Computed values

formula; method; shortest bond from adsorbate C to surface Pt [Å]; shortest bond from adsorbate O to surface Pt [Å]; longest C-H bond length within the adsorbate [Å]; longest C-C bond length within the adsorbate [Å]; C-O bond length within the adsorbate [Å]
CH3C(CH)O adsorbate on Pt(111); rev-vdW-DF2; 2.07; 2.10; 1.10; 1.50; 1.26